Calculated properties

compound & symmetry & case & theory & result \\
\hline
CuAsS2 & P-4m2, no. 115 & on the lattice of CuAsSe2 & PBEsol & mean distance to the nearest neighbour 2.464 Å; mean distance from the S site to its 4 nearest neighbours 2.484 Å \\
Zr2W3Hf3C4 & P3m1, no. 156 & +1.2% biaxial strain in the (0001) plane & PBEsol & density of states within about 0.4 eV of the Fermi level 0.669 states/eV per atom; energy relative to the unstrained cell 4.323 meV/atom; mean in-plane stress, positive in tension 4.089 GPa \\
Mo3S4Te2 & - & 2D sheet, +1.6% uniaxial strain along a shortest lattice vector, other dimensions held & Stillinger-Weber (force field) & energy relative to the unstrained cell 2.016 meV/atom; uniaxial stress, positive in tension 1.290 N/m \\
Zr3Hf2CN4 & I4mm, no. 107 & - & PBE & lattice constant a 3.246 Å; lattice constant c 23.04 Å; density 9.562 g/cm³; mean distance to the nearest neighbour 2.277 Å; shortest distance from Zr to its first shell of neighbours 2.294 Å; longest distance from Zr to its first shell of neighbours 2.356 Å \\